Simulation summary

Formula  Space group  Case  Functional  Remark  Result  experimental value
ordered Si₀.₅Ge₀.₅Cl₂  #31  (100) biaxial strain, ε∥ = +3%, ε⊥ = 0  HSE06+D3  -  computed direct band gap 2.971 eV; strain energy per atom 1.330 meV atom⁻¹; mean in-plane normal stress in the tension-positive convention 0.289 GPa  -
Rb₂PbF₂Cl₂  #139  fixed Cs₂PbF₂Cl₂ cell  HSE  -  lowest Γ-point phonon frequency excluding acoustic modes (imaginary reported as negative) -59.78 1/cm  -
Al₅P₂AsN₂  #119  -  mBEEF  -  electron effective mass m* 0.36 m0  -
TaTi₂N₃  #157  -  HSE  -  computed band-gap energy 0.00 eV  -
Ti₂Nb₃Fe  #166  -  MS1  -  mean atomic volume 16.9 Å^3/atom  -
K₂NaSc₃Se₆  #8  -  r2SCAN+D3(BJ)  doubtful  electron effective mass m* 0.85 m0  -
In₂Ga₂NSb₃  #156  -  GGA-PBEsol  -  bulk modulus B0 55 GPa  -
LaCu4In  F-43m  -  SevenNet-0 (machine-learned potential)  -  lowest Γ-point phonon frequency excluding acoustic modes (imaginary reported as negative) 88.08 1/cm  -
ZrGe2S2Se4  C2  -  r2SCAN+rVV10  doubtful: it relaxed to a cell whose proportions differ from the given one's by over 8%  harmonic average of the effective mass of holes over crystal directions 0.722 m0  -
AgPd₂Sn  #99  -  r²SCAN  -  average DOS within approximately ±0.2 eV of the Fermi level 0.446 states/eV per atom  -
TiV2C  Cmcm  -  r²SCAN  -  calculated density 5.865 g cm⁻³; ⟨dNN⟩ 2.217 Å; cell length a 3.067 Å; lattice parameter b 8.722 Å; c-axis lattice parameter 6.848 Å; average nearest-neighbor distance at the 15-coordinate Ti site 2.734 Å  -
Sr₂MgN₆C₆O₆  #148  -  MACE-MPA-0 (machine-learned potential)  -  lowest Γ-point phonon frequency excluding acoustic modes (imaginary reported as negative) 74.54 1/cm  -
BaMg₂H₆  #123  -  GGA-PBEsol  -  computed direct band gap 2.688 eV  -
Pb3HgS2Te2  P3m1  on the lattice of Cd3HgS2Te2  LAK  -  computed band-gap energy 0.21 eV  -
Ba₂LaBiO₆  #12  -3% axial strain in the [010] direction  HSE  without LO-TO splitting  ω_max(Γ) 679 1/cm  -
α-Li₂O  -  under biaxial strain of +0.8% in the (110) plane  GGA-PBEsol  -  static dielectric constant κ 7.6  unstrained Li2O (Fm-3m): static permittivity 8.1 (single crystal, 298 K)
ordered Ga₀.₂₅Al₀.₇₅P₀.₅As₀.₅  #38  at 6 gigapascals  revM06  -  computed band-gap energy 3.15 eV  -
SrPtZn₂  #166  -  HSE  -  mean atomic volume 22.6 Å^3/atom  -
Mn₂OSe  #122  -  HSE  not the ground state  harmonic average of the effective mass of holes over crystal directions 0.464 m0; highest spin magnetic moment among all atomic sites 4.304 μB  -
ordered In₀.₅Al₀.₅P₀.₅Sb₀.₅  #25  under biaxial strain of -1% in the (001) plane  HSE  -  computed direct band gap 0.862 eV  -
RuIn₃  #136  under biaxial strain of -1.2% in the (110) plane  r²SCAN  without LO-TO splitting  ω_max(Γ) 259 1/cm  -
ordered WS₁.₂Se₀.₈  #8  -  HSE06+D3(BJ)  doubtful: it includes the strain energy of another functional's geometry  E_form -0.84 eV/atom  -
KNaSbH  P3m1  -  HISS  -  elastic constant C13 2.36 GPa; elastic constant C33 25.96 GPa; elastic constant C44 2.51 GPa; isotropic Poisson ratio (VRH) 0.302; aggregate compressional wave velocity VP 2.985 km s⁻¹; transverse sound velocity vt of the polycrystalline aggregate 1.589 km s⁻¹  -
ScRuNiSn  #216  -  GGA-PBEsol  -  bulk modulus B0 164 GPa  -